Computed values

compound; case; method; remark; ⁹¹Zr nuclear quadrupole coupling constant (NQCC) [MHz]; asymmetry parameter η
m-ZrO2; missing O atom paired with a Ca-for-Zr substitution, charge -1, spin 1/2, on the O site with 3 Zr at a mean 2.09 Å, about C1 symmetry, nucleus: Zr with 6 O at 2.04 to 2.26 Å, with the most spin; HSE06; not checked against measurements; -48.2; 0.54